Simulation summary

a-InGaZnO$_{4}$ model prepared by cooling at 3 K/ps, Ga atom (bonded to 4 O; 3.95 Å from the defect) at an O vacancy with one H 2.4 Å away (charge -1; as H on metal; the missing O was bonded to 2 Ga and 1 Zn; the metals nearest to the vacant site are Zn at 1.4 Å, Ga at 1.4 Å, Ga at 2.0 Å, Zn at 3.4 Å and Zn at 3.7 Å) | r²SCAN (remark: not checked against measurements; a learned potential made the glass; it may ionize in a larger cell; metals trap two of the electrons, and in HSE06 such forms are almost never as stable as charge +1; without the cell's charged background, about 0.2 eV higher per unit of positive charge; with the core hole its sign may differ) | initial-state ΔBE(Ga 1s) vs. the Ga mean in the defect-free film 0.01 eV | ΔE$_{B}$(Ga 1s, initial state) with respect to the same site in the defect-free cell 0.12 eV
short-circuited W(110)/Pca2_1-HfO$_{2}$(001)/W(110) heterostructure, 8 cation planes thick, bcc W strained to fit the film, abrupt single-domain model, polarization counted from cubic fluorite, with 1 O removed for each outermost cation at its top interface | TASK on r2SCAN+rVV10 geometries (remark: not checked against measurements) | up-minus-down polarization difference in n-type SBH, averaged over both electrodes -1.02 eV
zincblende indium phosphide, C–P defect pair (C$_\text{P}$–P$_\text{In}$), charge +1, C3v symmetry, local vibrational mode: the 5th highest of 8 found about its light atoms, mostly of atoms other than the defect's P and C, in a phonon gap | r²SCAN (remark: its lab check passed, but had no case like this; further local modes may be missing) | harmonic vibrational wavenumber 267 cm⁻¹
pristine Pd(111), ordered monolayer of the carboxylic acid C11H5F17O2 (R-COOH → RCOO* + ½ H2, R = 1H,1H,2H,2H-perfluorodecyl), 3.81 molecules/nm², 1 per cell | optB88-vdW on rev-vdW-DF2 geometries (remark: not checked against measurements; r2SCAN+rVV10's magnetism here may be an artefact) | monolayer formation energy per molecule from the uncoated substrate and the vapor (negative values favorable) -1.48 eV